Calculated properties

gaseous As(NMe2), name: (dimethylamido)arsenic | r²SCAN-D4//ωB97X-D3(BJ) (remark: not checked against measurements) | anion vertical detachment energy: 0.82 eV
pair of bare Ru(0001) and, as its reference, amorphous SiO₂ with 4.1 OH/nm², initial uptake of dicarbonyl(cyclopentadienyl)(ethyl)ruthenium after the inhibitor aniline (100 Pa; a full layer wherever it stays), precursor at 10 Pa | transition-state theory on optB88-vdW//r²SCAN+rVV10 (no better than guessing on published processes) (remark: r2SCAN+rVV10 missed its lab check on sticking probabilities; first steps on ideal surfaces, not a film's selectivity; one patch of a glass that a learned potential made; the slab has a lower form; this approach missed its lab check on selectivity; uptake on Ru(0001) may be too high; uptake on SiO2 is rough) | log10 of the uptake rate on Ru(0001) over that on SiO2 (150 °C): 3.1 | log10 of the uptake rate on Ru(0001) over that on SiO2 (250 °C): 3.5 | log10 of the uptake rate on Ru(0001) over that on SiO2 (350 °C): 3.7
SiH₂-Si + F⁻ reaction in water (Si–Si cleavage, (100)-like edge of the H-capped Si10 cage), 3 further explicit waters, etchant at 1 mol/L, direct path with no adduct | ωB97M-V/C-PCM//B3LYP-D4 (remark: this method missed its lab check; the change with temperature is unreliable) | log10 of the Eyring rate per bond in s⁻¹ (80 °C, 1 mol/L of etchant): -2.0
N on O's site in amorphous In-Ga-Zn oxide (In:Ga:Zn = 4:2:3), mean over sites | HSE06 (remark: a learned potential made the glass; not checked against measurements, and a related check on crystals missed; the sites that gave a value needn't be typical) | reaction energy of filling the O vacancy (negative if favourable) (from ½N2, charge +2 when empty and -1 when filled, Fermi level at the conduction band minimum): 0.63 eV
monoclinic P21/c ZrO₂ with 9.38% cation-site Ni doping and 4.69% of O sites vacant for charge compensation, stress-free, one quasi-random Zr29Ni3O61 cell | r²SCAN+rVV10 (remark: not checked against measurements) | energy relative to the polar Pca21 phase: -16.7 meV per formula unit
S segregated to the Σ7 (213̄0)[0001] symmetric tilt GB in hexagonal close-packed Ru, substituting for Ru, 1.64 solute atoms per nm² | r²SCAN + Landauer transport (remark: this method missed its lab check on pure metals' clean boundaries; may not be converged) | specific resistance added to the clean boundary's: 0.128 fΩ m² | specific resistance: 0.704 fΩ m² | mean electron reflection probability: 50.8 % | Landauer conductance per area: 0.7216 ×10¹⁵ S/m²
amorphous InGaZnO4, Ga atom (bonded to 4 O; 3.96 Å from the defect) at an O vacancy holding one H (charge -1; as H on metal; the missing O was bonded to 1 In and 3 Zn; nearest metals Zn at 1.7 Å, Zn at 1.9 Å, Zn at 2.6 Å, In at 3.1 Å and Ga at 3.3 Å) | LAK on r²SCAN geometries (remark: such values missed their lab check; a learned potential made the glass; metals trap two of the electrons, and in HSE06 such forms are almost never as stable as charge +1) | quadrupole coupling C_Q of ⁷¹Ga: -19.7 MHz
the gas-phase dissociative electron attachment e⁻ + IrCp(py) → Ir(py) + Cp⁻, py: pyridine | r²SCAN-D4//ωB97X-D3(BJ) (remark: not checked against measurements) | thermochemical threshold energy at 0 K: 3.17 eV
Σ11 (332)[1-10] symmetric tilt grain boundary in bcc Ta | PBEsol+SOC + Landauer transport (remark: the same calculation in r2SCAN missed its lab check) | specific resistance: 0.686 fΩ m² | mean electron reflection probability: 54.6 % | Landauer conductance per area: 0.7962 ×10¹⁵ S/m²
hydroxylated (101) surface of α-cristobalite SiO₂, 4.9 OH nm⁻², all single silanols, reaction O-H* + SiMe3(NC4H8) → O-SiMe3* + pyrrolidine (first ligand exchange), 1.63 nm² cell | ωB97M-V//r²SCAN+rVV10 with a CCSD(T) cluster correction (remark: r2SCAN+rVV10 missed its lab check on barriers; a higher saddle may lie on the way; a lower path may exist; the by-product is still bonded) | reverse barrier (from the adsorbed products): 0.03 eV
β-Si₃N₄(0001) with 6.0 NH₂/nm² and 6.0 NH/nm², band of the bend of CH bonded to two C and Hf (the 4th highest in wavenumber of 5 such; 5 modes per cell) at the reacting site after the step N-H* + Hf(MeCp)2Me(OMe) → N-Hf(MeCp)2(OMe)* + CH4, 1.5 nm² cell | PBEsol (remark: not checked against measurements; the product may have lower forms) | infrared intensity (per cell, field normal to the surface): 26 km/mol
the reaction CH3N* → CH3* + N* on Co/Si-terminated CoSi2(110) | rev-vdW-DF2 | C-N distance in the transition state (breaking bond): 2.00 Å | magnitude of the transition state's imaginary frequency (rigid slab): 594 cm-1 | net Bader charge on the adsorbate in the transition state: -1.62 e | zero-point correction to the forward barrier: -0.11 eV
a-Al₂O₃ functionalized with OH at 7.2 groups/nm², intact adsorbed PH3, coverage 0.90 per nm² | r²SCAN on r²SCAN+rVV10 geometries (remark: one small patch, and a learned potential made the glass; the surface is metastable, as it has a lower form) | shift of the vacuum level by the adsorbate (relative to the adsorbate-free surface): -0.49 eV
an N dangling bond (backed by two Si) near the interface of Si3N4 on Si(001), 0.1 Å into the amorphous Si3N4 from interface 2 | TASK (remark: one site in one model; one charge is only metastable; the same calculation in HSE06 missed its lab check) | transition level above valence band of Si (+1/0): -1.95 eV
aluminum (space group Fm3̄m), in tension along [110], other stresses relaxed | r2SCAN | transverse strain (along [001], at 1% tensile strain): -0.4 % | transverse strain (along [001], at 2.5% tensile strain): -0.9 % | transverse strain (along [001], at 5% tensile strain): -1.8 % | transverse strain (along [001], at 7.5% tensile strain): -2.8 % | transverse strain (along [001], at 10% tensile strain): -4.0 % | transverse strain (along [001], at 12.5% tensile strain): -5.3 %
otherwise H-covered Si(001)-2×1, band of the antisymmetric Ge-H stretch of GeH3 bonded to Si (4 modes per cell) at the reacting site after the step Ge2H6(g) → GeH3* + GeH3* (at the two atoms of one dimer (bare Si and bare Si)), 2.4 nm² cell | PBEsol (remark: the product may have lower forms) | harmonic wavenumber (intensity-weighted mean): 2081 cm-1
MoOCl₂* on Mo(110) | optB88-vdW//rev-vdW-DF2 (remark: the same calculation in rev-vdW-DF2 missed its lab check on binding energies; some starts fell apart, so it may be short-lived) | harmonic free energy of adsorption at 10 Pa (200 °C): -3.56 eV | harmonic free energy of adsorption at 10 Pa (300 °C): -3.27 eV | harmonic free energy of adsorption at 10 Pa (400 °C): -2.98 eV
amorphous In-Ga-Zn oxide (In:Ga:Zn = 10:1:1), O atom (bonded to 4 In; 3.69 Å from the defect) at an O vacancy (charge +2; the missing O was bonded to 3 In; nearest metals In at 1.7 Å, In at 2.3 Å, In at 2.4 Å, In at 3.1 Å and In at 3.3 Å) | r2SCAN (remark: not checked against measurements; a learned potential made the glass; includes a lasting rearrangement of the glass; without the cell's charged background, about 0.2 eV higher per unit of positive charge; with the core hole its sign may differ) | initial-state O 1s binding-energy shift (relative to its element's mean in the defect-free film): 0.37 eV | initial-state O 1s binding-energy shift (relative to the same atom without the defect): -0.05 eV
cubic aluminum arsenide, Zr dopant on an Al site, charge +1, no free-carrier scattering, 1e20 defects/cm³ | HSE06 (partly with r²SCAN force constants) + T-matrix and Boltzmann transport (remark: the same calculation in r2SCAN missed its lab check on dopants that give free carriers; the defect's scattering is probably a little low) | mean phonon-defect scattering rate from the force-constant change alone (0.5 THz): 0.045 ns⁻¹ | mean phonon-defect scattering rate from the force-constant change alone (1 THz): 0.84 ns⁻¹ | mean phonon-defect scattering rate from the force-constant change alone (1.5 THz): 5.8 ns⁻¹ | mean phonon-defect scattering rate from the force-constant change alone (2 THz): 35 ns⁻¹ | mean phonon-defect scattering rate from the force-constant change alone (3 THz): 71 ns⁻¹ | mean phonon-defect scattering rate from the force-constant change alone (4 THz): 46 ns⁻¹
amorphous-phase Si₂N₂O, reaction Si-N + H2O → Si-OH + H-N of one molecule with one Si-N bond, at one 1.87 Å bond picked for a low product, with the attacked Si bonded to 1 O and 3 N, and the leaving N to 3 Si at angles of 89° and 153° to the bond | PBE0-D3(BJ) on r²SCAN+rVV10 geometries (remark: barely checked against measurements; a learned potential made the glass; probably about 0.2 eV too low, to judge by coupled cluster on molecules; the highest of 2 saddles; a higher saddle may lie on the way) | transition-state energy (relative to the free gas and the empty glass): 0.70 eV | activation barrier (from the molecule's lowest state beside the bond): 1.13 eV
bare W(110), reaction HfI4 → HfI3* + I* at a full inhibitor layer of butanal (bound by butanal → C4H7O* + ½ H2; 4.0 per nm²), 1.48 nm² cell, gas at 10 Pa | transition-state theory on rev-vdW-DF2//r²SCAN+rVV10 (remark: not checked against measurements; from a constrained structure, not a true saddle; the inhibitors move aside, over an unknown barrier; the product can fall back, so it assumes a further step that takes 1 s; with estimated vibrations) | log10 of the net rate per site in s⁻¹, ignoring competing reactions (150 °C): -22.6 | log10 of the net rate per site in s⁻¹, ignoring competing reactions (250 °C): -19.9 | log10 of the net rate per site in s⁻¹, ignoring competing reactions (350 °C): -18.9
rock-salt-structured MgO with Mg-site Be substitution (1 in 16 f.u.), (001) film clamped to the lattice of VN, space group Cm, pseudocubic axes a ≤ b | r²SCAN+rVV10 (remark: not checked against measurements) | lattice constant a: 4.095 Å | lattice constant b: 4.095 Å | lattice constant c: 4.225 Å | volume per formula unit: 17.71 Å³ | largest deviation of a cell angle from 90°: 0.2 degrees
Ta₂AlC (space group P6₃/mmc), vacancy-assisted Co migration, on Al's site, paired with a vacancy of Al | PBEsol on r²SCAN geometries (remark: the same calculation in r2SCAN missed its lab check; a lower path may be missing; diffusion in real samples may be far faster) | activation energy of diffusion with equilibrium vacancies (against bulk Al): 3.80 eV
p(2×2)-O/Ir(111) (0.25 ML, fcc hollow), surface O atom (bonded to Ir, and to C and Al of the adsorbate; 0.9 Å above the adsorbate-free surface's top heavy atom) beside reacted AlMeCl2 (split into AlCl2 (on Ir and O) and CH3 (on O)), coverage 0.98 per nm² | r²SCAN ΔSCF on r²SCAN+rVV10 geometries (remark: its lab check passed, but had no case like this; other products may be lower) | core-level O 1s binding energy (from the Fermi level, calibrated to one measured line): 531.06 eV